- Cu2HgSiS4 (space group I-42m): GGA-PBEsol ΔHf -0.4 eV per atom